r²SCAN+U run on F₆KMn₂Na (No. 8) finished: hole mass (at 12° from the normal to the bc plane) = 8.7 m_e, hole mass (at 12° from c) = 20 m_e, hole mass (along b) = 29 m_e
r²SCAN+rVV10 run on Rb2TcBr4Cl2 (I4/mmm) finished: hole mass (in the ab plane) = 1.0 m_e, hole mass (along c) = 6.2 m_e
r²SCAN+U run on BaF₆FeLi (No. 149) finished: hole mass (in the ab plane) = 9.5 m_e, hole mass (along c) = 9.6 m_e
DFT-r2SCAN run on hexagonal diamond silicon finished: hole mass (in the ab plane) = 0.35 m_e, hole mass (along c) = 0.56 m_e; vs expt.: Si (Fd-3m): hole mass = 0.56 m_e (averaged mass); Si (phase not stated): hole mass = 0.16 m_e (lowest hole mass)
r²SCAN+U run on BeO₆Si₂V (No. 15) finished: hole mass (at 12° from a) = 45 m_e, hole mass (along b) = 48 m_e
DFT-r2SCAN run on Sr2BiGaO5 (Cmc21) finished: hole mass (along a) = 2.1 m_e, hole mass (along c) = 4.2 m_e, hole mass (along b) = 44 m_e
DFT-r2SCAN run on O₉Ta₃Y (No. 11) finished: hole mass (along b) = 1.7 m_e, hole mass (at 12° from the normal to the ab plane) = 3.7 m_e, hole mass (at 12° from a) = 9.4 m_e
r²SCAN+U run on K2NaVF6 (R-3m) finished: hole mass (in the ab plane) = 20 m_e, hole mass (along c) = 35 m_e
r²SCAN+rVV10 run on Bi₂CaO₄ (No. 12) finished: hole mass (at 24° from the normal to the ab plane) = 1.5 m_e, hole mass (along b) = 4.3 m_e, hole mass (at 24° from a) = 6.4 m_e
r²SCAN+U run on Cs₂F₆V (No. 63) finished: hole mass (along a) = 22 m_e
DFT-r2SCAN run on FHMg (No. 31) finished: hole mass (along c) = 0.81 m_e, hole mass (along a) = 1.5 m_e, hole mass (along b) = 5.2 m_e
DFT-r2SCAN run on AmMo₂O₈Tl (No. 126) finished: hole mass (along c) = 50 m_e
r²SCAN+rVV10 run on Sb₃ScSr₃ (No. 14) finished: hole mass (along b) = 0.93 m_e, hole mass (at 11° from [101]) = 1.4 m_e, hole mass (at 8° from [10−1]) = 1.9 m_e
DFT-r2SCAN run on rhabdophane-type neodymium phosphate finished: hole mass (in the ab plane) = 5.2 m_e, hole mass (along c) = 2.8 m_e
r²SCAN+rVV10 run on C8H2N10O9 (Fdd2) finished: hole mass (along a) = 4.1 m_e, hole mass (along c) = 36 m_e
DFT-r2SCAN run on BiMg2VO6 (Cmcm) finished: hole mass (along c) = 1.1 m_e, hole mass (along b) = 7.0 m_e, hole mass (along a) = 26 m_e